Computed values

With rev-vdW-DF2, we obtain for RuCl2(CO)2 adsorbed on Ru(0001) precovered with 5.9 N per nm² (1.02 nm² cell) a Bader charge on the adsorbate (net) of -0.12 e, an adsorbate-induced work function change of 0.07 eV and a highest-frequency harmonic mode of the adsorbate of 2037 1/cm.

Calculations on CH3NC* on Mo(111) with rev-vdW-DF2 yield a Bader charge on the adsorbate (net) of -1.32 e, a ΔΦ_ads at an area of 1.2 nm² per adsorbate of -0.27 eV and a highest-frequency harmonic mode of the adsorbate of 3019 1/cm.